COH/TiSi2(021) adsorption system (C49 phase, Si outermost layer, axes ordered a < c < b) | rev-vdW-DF2 | shortest bond from adsorbate C to surface Si: 1.86 Å | shortest bond from adsorbate C to surface Ti: 2.52 Å | C-O bond length within the adsorbate: 1.41 Å | O-H bond length within the adsorbate: 0.98 Å
cyclo[CCHCHCHCH] adsorbed on Si-terminated CoSi2(111) precovered with 2.0 Co(Cp) per nm², A = 1.49 nm² | rev-vdW-DF2 | shortest bond from adsorbate C to surface Si: 1.89 Å | shortest bond from adsorbate C to surface Co: 2.16 Å | longest C-C bond length within the adsorbate: 1.49 Å | C-H bond length within the adsorbate: 1.09 Å